First-principles data

When SnZn2La2 in Immm, orthorhombic is calculated with r²SCAN, the E_form is -0.53 eV/atom.

When Zn2Ge3O8 in C2/m, monoclinic is calculated with r²SCAN, the E_form is -1.75 eV/atom.

When Sb3GaN2As2 in Cmm2, orthorhombic is calculated with r²SCAN, the E_form is 0.42 eV/atom.

When ordered In0.5Ga0.5O in P3m1, trigonal is calculated with HSE06+D3(BJ), the E_form is -1.25 eV/atom.

We ran MS2 on Rh2MnAl in P4/mmm (remark: doubtful: it includes the strain energy of another functional's geometry) and found that its E_form is -0.74 eV/atom.

When Cu2AgAsTe4 in I-42m, tetragonal is calculated with PET-OMat-S (machine-learned potential), the E_form is -0.04 eV/atom.

We ran PET-OMAD-S (machine-learned potential) on AlGaScN3 in P-3m1, trigonal and found that its E_form is -1.17 eV/atom.

We ran vdW-DF3-opt2 on Zn3Pb2Se3Te2 in R3m, rhombohedral (remark: doubtful: it includes the strain energy of another functional's geometry) and found that its E_form is -0.37 eV/atom.